First-principles data

zinc-blende CdTe (F-43m), (110) surface by r2SCAN+rVV10 -> surface energy 0.4 J m-2
Nb9O21(PO4) (C2), (110) surface, another cut by DFT-r2SCAN (remark: may be polar) -> surface energy 1.0 J m-2
Ga₁₈GdB₅N₂₄ (132) surface (P1) by DFT-r2SCAN (remark: may be polar) -> surface energy 1.5 J m-2
InPb₅Cs₆Br₁₈ (111̄) surface (P1̄) by r2SCAN+rVV10 (remark: perhaps lowered by a distortion) -> surface energy 0.2 J m-2
VAl14 (P42/mnm), (100) surface by DFT-r2SCAN -> surface energy 0.9 J m-2
tantalum hemicarbide (Ta₂C) (R3̄m), (0001) surface plane by DFT-r2SCAN -> surface energy 2.8 J m-2
Sc₄GeS₂ (023) surface (Cmcm) by r2SCAN+rVV10 -> surface energy 1.3 J m-2
L12 Pt₃Mg (211) surface by DFT-PBEsol -> surface energy 2.0 J m-2